Computed values

DD-RSH-CAM run on zinc blende cadmium telluride, point defect Ge_Te finished: shortest Ge–Te bond length, q = +4 = 2.78 Å, off-center displacement of Ge (charge state +4) = 2.63 Å, shortest Ge–Cd bond length, q = +2 = 2.53 Å, off-center displacement of Ge (charge state +2) = 1.99 Å, shortest Ge–Cd bond length, q = 0 = 2.61 Å, off-center displacement of Ge (charge state 0) = 0.80 Å
r2SCAN+rVV10 run on 2H-molybdenum ditelluride, point defect Ge_Mo (remark: this charge state isn't settled) finished: shortest Ge–Te bond length, q = +1 = 2.68 Å, off-center displacement of Ge (charge state +1) = 1.10 Å